Simulation summary

Within HSE06, ScAgO2 (space group P3m1) is found to have a volume of 13.2 A^3/atom.